DFT results

Sr3Y3MgS8 (R-3m) / r2SCAN+rVV10 / Y 4d orbital occupancy per atom 1.9 / S 3p orbital occupancy per atom 5.1 / occupied S 3p band center relative to the Fermi level -4.20 eV
C5H13NO (P212121) / r2SCAN+rVV10 / effective mass of holes in the b direction 8.5 m0 / effective mass of holes in the a direction 28 m0
Ca2 Cu1 Ir2 (Immm) / DFT (r2SCAN) / Ir–Ir nearest-neighbor distance 2.45 Å / Ir–Cu nearest-neighbor distance 2.57 Å / Ca–Ir nearest-neighbor distance 3.04 Å
Ba1 K8 Te6 (I-42m) / r2SCAN+rVV10 / average Bader volume per K atom 23.2 Å^3 / average Bader volume per Ba atom 34.4 Å^3 / average Bader volume per Te atom 58.9 Å^3
Ag4 Pt1 (C2/m) / DFT (r2SCAN) / resistivity × MFP, worst axis 13.4 ×10⁻¹⁶ Ω m²
Li7 Np1 O6 (R3) / r2SCAN shifted to the HSE06 gap / long-wavelength index of refraction 1.78 / ε∞ 3.18 / real part of the complex refractive index at 589 nm 1.81 / Δn (long-wavelength limit) 0.038 / refractive-index anisotropy at 589 nm 0.039 / Vd 37
Sr2GdMoO6 (P21/c) / r2SCAN+U / bulk modulus divided by modulus of rigidity 2.15 / longitudinal acoustic velocity 6.11 km/s / S-wave velocity VS 3.27 km/s / Debye sound velocity vD 3.66 km/s / θD 450 K / κL,min 1.2 W/m-K
Au1 Bi1 Nb1 (I4/mmm) / DFT (r2SCAN) / unscreened free-electron (Drude) plasma energy 4.74 eV / lowest unscreened intraband plasma energy over electric-field directions 2.42 eV / first (lowest) plasmon energy 13.15 eV / αs (opaque sample) 44 % / visible light transmittance of a 10 nm film 24 % / energy width ΔE of the hyperbolic window 0.00 eV